1. AlB4N5 in R3m, #160: LAK (remark: doubtful: it includes the strain energy of another functional's geometry) formation energy -1.09 eV/atom
2. BaLaNi2Sb2 in P-3m1, #164: TPSS (remark: doubtful: it includes the strain energy of another functional's geometry) formation energy -0.74 eV/atom
3. TaNb2P5 in Cmc21, #36: DFT (PBEsol) formation energy -0.41 eV/atom
4. CuAlSe2 in P42/m: HSE06+D3(BJ) (remark: doubtful: it includes the strain energy of another functional's geometry) formation energy -0.59 eV/atom